First-principles data

| Crystal | Space group | System | Theory | Remark | Result |
|---|---|---|---|---|---|
| amorphous multicomponent oxide with In, Ga and Zn cations in a mole ratio of 1:3:2 | - | Zn atom (neighbours O at 1.91, 2.01 and 2.05 Å; H at 1.64 Å; nearest metal Ga at 3.00 Å; 1.64 Å from the defect) at an O vacancy holding one H (charge -1; as H on metal; the missing O was bonded to 1 In, 1 Ga and 1 Zn; nearest metals Zn at 1.5 Å, Ga at 1.6 Å, In at 2.4 Å, Ga at 3.1 Å and Zn at 3.3 Å) | HSE06 on r2SCAN geometries | such values missed their lab check; a learned potential made the glass; the structure isn't a minimum in HSE06; metals trap two of the electrons, and in HSE06 such forms are almost never as stable as charge +1 | electric quadrupole interaction constant C_Q(⁶⁷Zn) -24.0 MHz; asymmetry ηQ of the quadrupole coupling tensor 0.66 |
| OH/H-terminated Si(100)-(2×1) (one of each per dimer, all OH on the same side of the dimer row) | - | reaction O-H* + InMe3 → O-InMe2* + CH4 (first ligand exchange), simulation cell of area 1.18 nm² | r2SCAN+rVV10 | - | saddle-point distance R(H···C) of the bond formed in the reaction 1.54 Å; saddle-point distance R(In···O) of the bond formed in the reaction 2.31 Å; TS bond length of the scissile O-H bond 1.11 Å; TS bond length of the scissile In-C bond 2.46 Å; lower bound on the magnitude of the TS imaginary frequency 670 cm⁻¹ |
| clean Rh(111) | - | O atom (in CO; bonded to C) of the adsorbed product of the step W(CO)5* → W(CO)4* + CO* (earlier: W(CO)6 dissociates at its bond to CO), adsorbate coverage of 1.01 per nm² | r2SCAN ΔSCF on r2SCAN+rVV10 geometries | its lab check passed, but had no case like this; the product may have lower forms | O 1s core-level binding energy (CLBE, Fermi-level reference, aligned to one measured peak) 530.34 eV |
| native cobalt oxide, modelled as wurtzite CoO(0001) with 5.7 bridging OH/nm² | - | reaction [C6H6N]* + Hf(NMe2)4 → NMe2* + [C6H6N]Hf(NMe2)3 (Hf(NMe2)4 = tetrakis(dimethylamido)hafnium) at a full inhibitor layer of aniline (bound by aniline + OH* → C6H6N* + H2O; 3.6 per nm²), less one molecule per cell,, cell footprint 1.40 nm², gas pressure set to 10 Pa | transition-state theory on HSE06-D3(BJ)//r2SCAN+rVV10 | not checked against measurements; a higher saddle may lie on the way; from a constrained structure, not a true saddle; the products lie above the transition state; the top may be a constrained point on the way into the layer; with estimated vibrations | Ea(from adsorbed state, 250 °C) in the Arrhenius rate law 0.62 eV; log10 of the first-order rate constant for reaction of the adsorbed species, in s⁻¹, at 250 °C 6.1; log10 of the reactive sticking coefficient at 250 °C -3.8 |
| monoclinic HfO2 | P21/c | Se on O's site, on the 4e site with 3 Hf + 1 O neighbours at a mean 2.19 Å | DD-RSH-CAM | an unsure finite-size correction | charge-state transition level (6+/4+) referenced to the VBM 1.50 eV; charge-state transition level (6+/4+) under the CBM 5.28 eV |
| Si dangling bond (backed by two Ge and one O) with added Br near the interface of HfO2/SiO2 on Si0.75Ge0.25(001) strained to Si | - | 0.4-Å depth in Si0.75Ge0.25 relative to interface 4, where the lower (001) face of Si0.75Ge0.25 meets SiO2 | HISS | one site in one model; shallow levels aren't counted; a lower structure may be missing | charge state stable throughout the band gap of Si0.75Ge0.25 0.00 e |
| bare Mo(110) | - | reaction MoCl5 → MoCl4* + Cl* at a full inhibitor layer of butyl(dimethylamino)dimethylsilane (bound by SiMe2(nBu)(NMe2) → SiC8H20N* + ½ H2; 2.0 per nm²), less one molecule per cell,, 1.54 nm² cell | optB88-vdW//r2SCAN+rVV10 | not checked against measurements; other bonds change too | reaction energy from the separated reactants to the adsorbed products -7.15 eV |
| β-Si3N4 (0001) surface with NH2 and NH densities of 6.0 and 6.0 nm⁻², respectively | - | reaction N-H* + SiH2I2 → N-SiH2I* + HI (first ligand exchange), surface supercell of 1.50 nm² | ωB97M-V//r2SCAN+rVV10 with a CCSD(T) cluster correction | not checked against measurements | adsorption energy before reaction (negative if bound) -0.65 eV; ΔE_rxn from the separated reactants to the separated products -0.26 eV; product-complex energy relative to the separated reactants (products adsorbed, not yet desorbed) -0.99 eV; product desorption energy 0.74 eV |
| F-loss channel forming IrH2F⁻ in DEA to gaseous IrH2F2 | - | - | ωB97M-V//ωB97X-D3(BJ) | not checked against measurements | thermochemical reaction threshold ΔE(0 K) 1.86 eV |
| gas-phase dissociative electron attachment e⁻ + Fe(allyl)2 → Fe(allyl) + allyl⁻ | - | - | PBE0-D3(BJ)//ωB97X-D3(BJ) | not checked against measurements; a ground state's spin is unsure | thermochemical reaction threshold ΔE(0 K) 2.62 eV |
| monoclinic ZrO2 | P2_1/c | hydrogen in an interstitial position next to the oxygen self-interstitial, charge -1, C1 symmetry, local vibrational mode: the highest of 3, mainly a stretch of O-H | RPBE at r2SCAN's lattice | - | ν_harm 3547 cm⁻¹ |
| formation of HF and Si(OH)3(NH2) from NH3 and SiF(OH)3 in aqueous solution | - | 1 M undissociated species in pure water, implicit solvent only | LC-ωPBE-D3(BJ)/SMD//B3LYP-D4 | checked against only a few measurements; the continuum hydrates HF too weakly | ΔG at 25 °C 74.2 kJ mol⁻¹ |
| titanium impurity at the CSL Σ9 (114)[1-10] symmetric tilt boundary in fcc copper | - | one segregated atom for every 1.08 nm² of boundary | RPBE | the same calculation in r2SCAN missed its lab check | minimum segregation energy over all sites, relative to a substitutional site in bulk Cu (negative if bound) -0.33 eV |
| 4H-SiC | - | fluorine incorporated on the carbon sublattice, 4H polytype, charge +2, spin 1/2, on the quasi-cubic site of C, about Cs symmetry, nucleus: Si with 3 C at 1.82 to 1.84 Å, with the most spin, mean of 2 alike | DD-PBE0 on HSE06 geometries | this charge is never the stable one | Voronoi spin population of the atom 0.220 electrons |
| transition state in the aqueous cleavage of the Si-Cl bond of Si(OSiH3)3-Cl (a cluster model of SiO2 with leftover Cl) by HF | - | 3 further explicit waters, etchant at 1 mol/L, direct path with no adduct; at this point: Si-F forms, Si-Cl breaks and H transfer | ωB97M-V/SMD//B3LYP-D4 | - | Wiberg bond order between the central Si and the leaving Cl 0.72; IAO partial charge of the central Si 1.77 e; IAO charge on the leaving Cl -0.44 e; Wiberg index of the developing Si···F bond 0.18 |
| the reaction Co(tmeda)Cl* + Al(CH3)2Cl2* → Co(tmeda)(CH3)Cl* + Al(CH3)Cl2* on Al/Co-terminated CoAl(110) | - | tmeda: tetramethylethylenediamine | r2SCAN+rVV10//rev-vdW-DF2 | this method puts whole depositions too far uphill; the energy of spin polarization is rev-vdW-DF2's; a bond is so stretched that an adsorbate may be little more than its pieces; a pose with a barely broken bond is lower; the slab's lower magnetic state isn't used | energy change of the surface reaction, each species adsorbed on its own 0.75 eV |